Calculated properties

Task: estimate the r2SCAN+U result for Ba2CoSi2O7 (P-421m).
Answer: formation energy per atom -3.00 eV per atom

Task: estimate the DFT (r2SCAN) result for AgMoO$_6$As (P2$_1$2$_1$2$_1$).
Answer: formation energy per atom -1.47 eV per atom

Q: What does DFT (r2SCAN) give for SrLaMgRuO6 (Pc, no. 7)?
A: The formation energy per atom is -2.71 eV per atom.

Task: estimate the r2SCAN+rVV10 result for Al$_5$Ni$_2$Zr (I4/mmm).
Answer: formation energy per atom -0.62 eV per atom

Task: estimate the DFT (r2SCAN) result for Sc4NiIr2 (R-3m).
Answer: formation energy per atom -0.85 eV per atom

Q: What does r2SCAN+rVV10 give for BiIn$_2$Ca (P4mm)?
A: The formation energy per atom is -0.47 eV per atom.

Q: What does DFT (r2SCAN) give for Ag2GeO3 (Cmc21)?
A: The formation energy per atom is -0.94 eV per atom.

Task: estimate the DFT (r2SCAN) result for Pm2Ag (P4/mmm).
Answer: formation energy per atom -0.18 eV per atom

Task: estimate the DFT (r2SCAN) result for Y$_3$Sb$_2$Te (I4/mmm).
Answer: formation energy per atom -1.48 eV per atom

Q: What does DFT (r2SCAN) give for B20 MnSi (P213)?
A: The formation energy per atom is -0.33 eV per atom.
When it is measured, the formation enthalpy is -14.48 kcal/mol, or -0.314 eV/atom (298 K).

Task: estimate the DFT (r2SCAN) result for Ga$_3$CuP$_2$Se$_2$ (Fmm2).
Answer: formation energy per atom -0.52 eV per atom

Q: What does DFT (r2SCAN) give for double perovskite TaAlSr$_2$O$_6$ (Fm$\bar{3}$m)?
A: The formation energy per atom is -3.37 eV per atom.